{"formula": "splitting of cyclo[CH(SiI2)CHCHCHCH]* into cyclopentadienyl* and SiI2* on CsCl-type RuSi(110) with mixed Ru/Si termination", "xc": "harmonic transition-state theory on r2SCAN+rVV10//rev-vdW-DF2", "remark": "the same calculation in rev-vdW-DF2 missed its lab check on barriers", "log10 of the rate constant of the forward reaction in s⁻¹ at 200 °C": 3.4, "log10 of the rate constant of the forward reaction in s⁻¹ at 300 °C": 5.3, "log10 of the rate constant of the forward reaction in s⁻¹ at 400 °C": 6.6, "log10 of the backward rate constant in site⁻¹ s⁻¹ at 300 °C and unit coverages": 10.4}
{"formula": "bromine transfer from adsorbed SiBrI2 to the Si-terminated (10-11) surface of hexagonal MoSi2 to form adsorbed SiI2", "xc": "harmonic transition-state theory on RPBE//rev-vdW-DF2", "remark": "the surface itself rearranges", "log10 of the rate constant of the forward reaction in s⁻¹ at 200 °C": 9.6, "log10 of the rate constant of the forward reaction in s⁻¹ at 300 °C": 10.2, "log10 of the rate constant of the forward reaction in s⁻¹ at 400 °C": 10.6, "log10 of the backward rate constant in site⁻¹ s⁻¹ at 300 °C and unit coverages": 4.0}
{"formula": "the reaction AlH(CH3)2F* → AlH(CH3)2* + F* on Al-terminated Al3Ta(110)", "xc": "harmonic transition-state theory on optB88-vdW//rev-vdW-DF2", "remark": "the same calculation in rev-vdW-DF2 missed its lab check on barriers", "log10 of the rate constant of the forward reaction in s⁻¹ at 200 °C": 5.5, "log10 of the rate constant of the forward reaction in s⁻¹ at 300 °C": 6.7, "log10 of the rate constant of the forward reaction in s⁻¹ at 400 °C": 7.6, "log10 of the backward rate constant in site⁻¹ s⁻¹ at 300 °C and unit coverages": 11.0}
{"formula": "Ti(C6H6)(NH3)(a) → Ti(C6H6)(a) + NH3(a), TiN(100), N/Ti termination", "xc": "harmonic transition-state theory on rev-vdW-DF2", "remark": "this method missed its lab check on barriers; the saddle has no imaginary mode on a rigid slab", "log10 of the rate constant of the forward reaction in s⁻¹ at 200 °C": 9.6, "log10 of the rate constant of the forward reaction in s⁻¹ at 300 °C": 10.1, "log10 of the rate constant of the forward reaction in s⁻¹ at 400 °C": 10.5, "log10 of the backward rate constant in site⁻¹ s⁻¹ at 300 °C and unit coverages": 10.3}
{"formula": "surface reaction MoO(OH)(ads) → MoO(ads) + OH(ads) on Mo/N-terminated β-Mo2N(001)", "xc": "harmonic transition-state theory on optB88-vdW//rev-vdW-DF2", "remark": "the same calculation in rev-vdW-DF2 missed its lab check on barriers", "log10 of the rate constant of the forward reaction in s⁻¹ at 200 °C": -2.2, "log10 of the rate constant of the forward reaction in s⁻¹ at 300 °C": 0.5, "log10 of the rate constant of the forward reaction in s⁻¹ at 400 °C": 2.3, "log10 of the backward rate constant in site⁻¹ s⁻¹ at 300 °C and unit coverages": 12.0}
{"formula": "SiCl* + H* → HCl* + Si* on Cu(111)", "xc": "harmonic transition-state theory on r2SCAN+rVV10//rev-vdW-DF2", "remark": "the same calculation in rev-vdW-DF2 missed its lab check on barriers; only an estimate, as no saddle converged", "log10 of the forward reaction rate per site in s⁻¹ at unit coverages and 200 °C": -4.7, "log10 of the forward reaction rate per site in s⁻¹ at unit coverages and 300 °C": -1.6, "log10 of the forward reaction rate per site in s⁻¹ at unit coverages and 400 °C": 0.7, "log10 of the backward rate constant in site⁻¹ s⁻¹ at 300 °C and unit coverages": 11.0}
{"formula": "dissociation of adsorbed SiHBr2 into adsorbed SiHBr and Br on Mo(111)", "xc": "harmonic transition-state theory on r2SCAN+rVV10//rev-vdW-DF2", "remark": "the same calculation in rev-vdW-DF2 missed its lab check on barriers; a reactant or product has no intact minimum; further bonds break past the saddle", "log10 of the rate constant of the forward reaction in s⁻¹ at 200 °C": 11.1, "log10 of the rate constant of the forward reaction in s⁻¹ at 300 °C": 11.4, "log10 of the rate constant of the forward reaction in s⁻¹ at 400 °C": 11.6}
{"formula": "CO2* -> CO* + O* on γ-TiAl(110) with Al termination", "xc": "harmonic transition-state theory on r2SCAN+rVV10//rev-vdW-DF2", "remark": "the same calculation in rev-vdW-DF2 missed its lab check on barriers; the slab's lower magnetic state isn't used", "log10 of the rate constant of the forward reaction in s⁻¹ at 200 °C": 12.7, "log10 of the rate constant of the forward reaction in s⁻¹ at 300 °C": 12.8, "log10 of the rate constant of the forward reaction in s⁻¹ at 400 °C": 12.9, "log10 of the backward rate constant in site⁻¹ s⁻¹ at 300 °C and unit coverages": -3.3, "log10 of the reactive sticking probability at 300 °C": 0.0}
{"formula": "reaction Rh(C2H4)2(Cp)* + O* → Rh(C2H4)2* + cyclo[CH(O)CHCHCHCH]* on Rh(211)", "xc": "harmonic transition-state theory on rev-vdW-DF2", "remark": "this method missed its lab check on barriers; the barrier may be far too high, as the path may not begin at the reactant's lowest pose; only an estimate, as no saddle converged", "log10 of the forward reaction rate per site in s⁻¹ at unit coverages and 200 °C": 5.4, "log10 of the forward reaction rate per site in s⁻¹ at unit coverages and 300 °C": 6.8, "log10 of the forward reaction rate per site in s⁻¹ at unit coverages and 400 °C": 7.8}
{"formula": "the reaction CH3C(C)CHC(C)CH2* + O* → CH3C(C)CHC(C)CH* + OH* on Ru(0001)", "xc": "harmonic transition-state theory on optB88-vdW//rev-vdW-DF2", "remark": "the same calculation in rev-vdW-DF2 missed its lab check on barriers", "log10 of the forward reaction rate per site in s⁻¹ at unit coverages and 200 °C": -5.1, "log10 of the forward reaction rate per site in s⁻¹ at unit coverages and 300 °C": -1.9, "log10 of the forward reaction rate per site in s⁻¹ at unit coverages and 400 °C": 0.4, "log10 of the backward rate constant in site⁻¹ s⁻¹ at 300 °C and unit coverages": 5.9}
{"formula": "splitting of SiH3CH3* into CH3* and SiH3* on the tetragonal WSi2(112) surface with silicon as the outermost layer", "xc": "harmonic transition-state theory on optB88-vdW//rev-vdW-DF2", "remark": "the same calculation in rev-vdW-DF2 missed its lab check on barriers", "log10 of the rate constant of the forward reaction in s⁻¹ at 200 °C": -2.7, "log10 of the rate constant of the forward reaction in s⁻¹ at 300 °C": -0.3, "log10 of the rate constant of the forward reaction in s⁻¹ at 400 °C": 1.4, "log10 of the backward rate constant in site⁻¹ s⁻¹ at 300 °C and unit coverages": -9.9, "log10 of the reactive sticking probability at 300 °C": -11.9}
{"formula": "CH3NCH* → CH2NCH* + H* on the Ni/Si-terminated NiSi(010) surface (lattice parameters b < a < c)", "xc": "harmonic transition-state theory on r2SCAN+rVV10//rev-vdW-DF2", "remark": "the same calculation in rev-vdW-DF2 missed its lab check on barriers", "log10 of the rate constant of the forward reaction in s⁻¹ at 200 °C": 6.1, "log10 of the rate constant of the forward reaction in s⁻¹ at 300 °C": 7.1, "log10 of the rate constant of the forward reaction in s⁻¹ at 400 °C": 7.9, "log10 of the backward rate constant in site⁻¹ s⁻¹ at 300 °C and unit coverages": 6.3}
{"formula": "reaction Rh(C2H4)(Cp)* → Rh(Cp)* + C2H4* on Al/Rh-terminated RhAl(110)", "xc": "harmonic transition-state theory on RPBE//rev-vdW-DF2", "remark": "no saddle, as the path falls straight to the products", "log10 of the rate constant of the forward reaction in s⁻¹ at 200 °C": 9.7, "log10 of the rate constant of the forward reaction in s⁻¹ at 300 °C": 10.4, "log10 of the rate constant of the forward reaction in s⁻¹ at 400 °C": 10.8, "log10 of the backward rate constant in site⁻¹ s⁻¹ at 300 °C and unit coverages": 1.2}
{"formula": "step in which adsorbed CCHCHCHC and adsorbed O react to give adsorbed CCHCCHC and adsorbed OH on Ni(111)", "xc": "harmonic transition-state theory on rev-vdW-DF2", "remark": "this method missed its lab check on barriers; a much lower path may exist", "log10 of the forward reaction rate per site in s⁻¹ at unit coverages and 200 °C": -6.5, "log10 of the forward reaction rate per site in s⁻¹ at unit coverages and 300 °C": -3.1, "log10 of the forward reaction rate per site in s⁻¹ at unit coverages and 400 °C": -0.7, "log10 of the backward rate constant in site⁻¹ s⁻¹ at 300 °C and unit coverages": 4.3}
{"formula": "reaction of adsorbed Ti(CH3)2 with adsorbed H to form adsorbed Ti(CH3) and adsorbed CH4 on the Al-terminated (110) facet of Al3Ti", "xc": "harmonic transition-state theory on RPBE//rev-vdW-DF2", "remark": "the saddle is only one stage's, and another may be higher; a lower minimum lies just before the saddle; DFT didn't follow the whole path", "log10 of the forward reaction rate per site in s⁻¹ at unit coverages and 200 °C": 7.3, "log10 of the forward reaction rate per site in s⁻¹ at unit coverages and 300 °C": 8.5, "log10 of the forward reaction rate per site in s⁻¹ at unit coverages and 400 °C": 9.3}
{"formula": "dissociation of adsorbed SiBr3Cl into SiBr2Cl* and Br* on Si-terminated TaSi2(10-12)", "xc": "harmonic transition-state theory on rev-vdW-DF2", "remark": "this method missed its lab check on barriers", "log10 of the rate constant of the forward reaction in s⁻¹ at 200 °C": 9.3, "log10 of the rate constant of the forward reaction in s⁻¹ at 300 °C": 9.9, "log10 of the rate constant of the forward reaction in s⁻¹ at 400 °C": 10.3, "log10 of the backward rate constant in site⁻¹ s⁻¹ at 300 °C and unit coverages": -2.3, "log10 of the reactive sticking probability at 300 °C": -3.1}
{"formula": "dissociation of adsorbed AlH(CH3)2F into Al(CH3)2F* and H* on Al-terminated RuAl(100)", "xc": "harmonic transition-state theory on optB88-vdW//rev-vdW-DF2", "remark": "the same calculation in rev-vdW-DF2 missed its lab check on barriers; only an estimate, as no saddle converged", "log10 of the rate constant of the forward reaction in s⁻¹ at 200 °C": 6.2, "log10 of the rate constant of the forward reaction in s⁻¹ at 300 °C": 7.4, "log10 of the rate constant of the forward reaction in s⁻¹ at 400 °C": 8.3, "log10 of the backward rate constant in site⁻¹ s⁻¹ at 300 °C and unit coverages": 9.5}
{"formula": "the reaction Co(Me-amd)* → Co* + Me-amd* on Si-terminated CoSi2(111)", "case": "Me-amd: N,N'-dimethylacetamidinate", "xc": "harmonic transition-state theory on RPBE//rev-vdW-DF2", "remark": "no saddle was found on the path", "log10 of the rate constant of the forward reaction in s⁻¹ at 200 °C": -0.1, "log10 of the rate constant of the forward reaction in s⁻¹ at 300 °C": 2.2, "log10 of the rate constant of the forward reaction in s⁻¹ at 400 °C": 3.8, "log10 of the backward rate constant in site⁻¹ s⁻¹ at 300 °C and unit coverages": 7.4}
{"formula": "reaction Ir(acac)(CO)2* → Ir(acac)(CO)* + CO* on Ir(111) precovered with 1.2 acac per nm²", "case": "1.61 nm² cell, acac: acetylacetonate", "xc": "harmonic transition-state theory on optB88-vdW//rev-vdW-DF2", "remark": "the same calculation in rev-vdW-DF2 missed its lab check on clean surfaces' barriers; may be too fast, as any rise to the separated fragments isn't counted", "log10 of the rate constant of the forward reaction in s⁻¹ at 200 °C": 8.9, "log10 of the rate constant of the forward reaction in s⁻¹ at 300 °C": 9.7, "log10 of the rate constant of the forward reaction in s⁻¹ at 400 °C": 10.3, "log10 of the reactive sticking coefficient at 300 °C, neglecting site blocking by the layer": 0.0}
{"formula": "reaction SiCl3CH2CHCH2* → CH2CHCH2* + SiCl3* on Ni-terminated δ-Ni2Si(100) (axes b < a < c)", "xc": "harmonic transition-state theory on rev-vdW-DF2", "remark": "this method missed its lab check on barriers", "log10 of the rate constant of the forward reaction in s⁻¹ at 200 °C": -1.5, "log10 of the rate constant of the forward reaction in s⁻¹ at 300 °C": 1.1, "log10 of the rate constant of the forward reaction in s⁻¹ at 400 °C": 3.0, "log10 of the backward rate constant in site⁻¹ s⁻¹ at 300 °C and unit coverages": -6.0, "log10 of the reactive sticking probability at 300 °C": -2.9}
{"formula": "dissociation of HfI3* into HfI2* and I* on the Si-terminated HfSi(210) surface (lattice parameters b < c < a)", "xc": "harmonic transition-state theory on RPBE//rev-vdW-DF2", "log10 of the rate constant of the forward reaction in s⁻¹ at 200 °C": 7.5, "log10 of the rate constant of the forward reaction in s⁻¹ at 300 °C": 8.4, "log10 of the rate constant of the forward reaction in s⁻¹ at 400 °C": 9.0, "log10 of the backward rate constant in site⁻¹ s⁻¹ at 300 °C and unit coverages": 11.6}
{"formula": "the reaction Al(hfac)Cl* → Al(hfac)* + Cl* on Al-terminated θ-CuAl2(001)", "case": "hfac: hexafluoroacetylacetonate", "xc": "harmonic transition-state theory on optB88-vdW//rev-vdW-DF2", "remark": "the same calculation in rev-vdW-DF2 missed its lab check on barriers", "log10 of the rate constant of the forward reaction in s⁻¹ at 200 °C": 4.8, "log10 of the rate constant of the forward reaction in s⁻¹ at 300 °C": 6.2, "log10 of the rate constant of the forward reaction in s⁻¹ at 400 °C": 7.2, "log10 of the backward rate constant in site⁻¹ s⁻¹ at 300 °C and unit coverages": 12.1}
{"formula": "the reaction SiN* → N* + Si* on Al/Ni-terminated NiAl(110)", "xc": "harmonic transition-state theory on RPBE//rev-vdW-DF2", "log10 of the rate constant of the forward reaction in s⁻¹ at 200 °C": 2.1, "log10 of the rate constant of the forward reaction in s⁻¹ at 300 °C": 4.1, "log10 of the rate constant of the forward reaction in s⁻¹ at 400 °C": 5.4, "log10 of the backward rate constant in site⁻¹ s⁻¹ at 300 °C and unit coverages": 7.9}
{"formula": "surface dissociation step PH3* + * → PH2* + H* on Al/Ir-terminated IrAl(110)", "xc": "harmonic transition-state theory on RPBE//rev-vdW-DF2", "log10 of the rate constant of the forward reaction in s⁻¹ at 200 °C": 8.1, "log10 of the rate constant of the forward reaction in s⁻¹ at 300 °C": 8.8, "log10 of the rate constant of the forward reaction in s⁻¹ at 400 °C": 9.3, "log10 of the backward rate constant in site⁻¹ s⁻¹ at 300 °C and unit coverages": 2.3, "log10 of the reactive sticking probability at 300 °C": 0.0}
{"formula": "cleavage of adsorbed TaNBr2 into adsorbed TaBr2 and one N adatom on the N-terminated (10-11) face of epsilon-TaN", "xc": "harmonic transition-state theory on rev-vdW-DF2", "remark": "this method missed its lab check on barriers; the saddle has no imaginary mode on a rigid slab", "log10 of the rate constant of the forward reaction in s⁻¹ at 200 °C": -4.1, "log10 of the rate constant of the forward reaction in s⁻¹ at 300 °C": -1.1, "log10 of the rate constant of the forward reaction in s⁻¹ at 400 °C": 1.1, "log10 of the backward rate constant in site⁻¹ s⁻¹ at 300 °C and unit coverages": 9.1}
{"formula": "CHCCHCC(a) → CHCC(a) + CHC(a), CoAl(110), Al/Co termination", "xc": "harmonic transition-state theory on RPBE//rev-vdW-DF2", "log10 of the rate constant of the forward reaction in s⁻¹ at 200 °C": -4.5, "log10 of the rate constant of the forward reaction in s⁻¹ at 300 °C": -1.4, "log10 of the rate constant of the forward reaction in s⁻¹ at 400 °C": 0.8, "log10 of the backward rate constant in site⁻¹ s⁻¹ at 300 °C and unit coverages": 6.5}
{"formula": "dissociation of adsorbed MoOI2 into MoOI* and I* on Si-terminated Mo3Si(110)", "xc": "harmonic transition-state theory on r2SCAN+rVV10//rev-vdW-DF2", "remark": "the same calculation in rev-vdW-DF2 missed its lab check on barriers", "log10 of the rate constant of the forward reaction in s⁻¹ at 200 °C": 9.3, "log10 of the rate constant of the forward reaction in s⁻¹ at 300 °C": 9.9, "log10 of the rate constant of the forward reaction in s⁻¹ at 400 °C": 10.3, "log10 of the backward rate constant in site⁻¹ s⁻¹ at 300 °C and unit coverages": 11.9}
{"formula": "surface reaction Si3H8_ad → SiH3SiHSiH3_ad + H_ad on Si-precovered, Si-terminated C54-TiSi2(111) (8.8 Si_ad nm⁻²)", "case": "1.36 nm² cell", "xc": "harmonic transition-state theory on rev-vdW-DF2", "remark": "this method missed its lab check on clean surfaces' barriers", "log10 of the rate constant of the forward reaction in s⁻¹ at 200 °C": 4.3, "log10 of the rate constant of the forward reaction in s⁻¹ at 300 °C": 5.6, "log10 of the rate constant of the forward reaction in s⁻¹ at 400 °C": 6.6, "log10 of the backward rate constant in site⁻¹ s⁻¹ at 300 °C and unit coverages": -0.1, "log10 of the reactive sticking probability at 300 °C": -6.8}
{"formula": "dissociation of adsorbed SiF2I into SiF2* and I* on Si-terminated NiSi2(111)", "xc": "harmonic transition-state theory on RPBE//rev-vdW-DF2", "log10 of the rate constant of the forward reaction in s⁻¹ at 200 °C": 4.1, "log10 of the rate constant of the forward reaction in s⁻¹ at 300 °C": 5.5, "log10 of the rate constant of the forward reaction in s⁻¹ at 400 °C": 6.6, "log10 of the backward rate constant in site⁻¹ s⁻¹ at 300 °C and unit coverages": 5.8}